Calculated properties

Formula, Case, Functional, Remark, Isotropic ¹¹⁵In hyperfine coupling [MHz], Principal ¹¹⁵In hyperfine value (smallest in size) [MHz], Principal ¹¹⁵In hyperfine value (middle in size) [MHz], Principal ¹¹⁵In hyperfine value (largest in size) [MHz]
amorphous oxide with a metal composition of In:Ga:Zn = 1:1:2, "In atom (neighbours O at 2.06, 2.14, 2.16, 2.21 and 2.26 Å; nearest metal Zn at 3.03 Å; 2.11 Å from the defect) at an O vacancy (charge +1; the missing O was bonded to 1 In, 1 Ga and 2 Zn; nearest metals Zn at 1.8 Å, Zn at 2.1 Å, In at 2.1 Å, Ga at 2.4 Å and Zn at 3.5 Å)", HSE06 on r2SCAN geometries, not checked against measurements; a learned potential made the glass; it may ionize in a larger cell; this method's Ga and In couplings were 30 to 70% too small in two measured radicals; the isotropic part lacks core polarization; this form is never the stable one in HSE06, 251, 242, 243, 269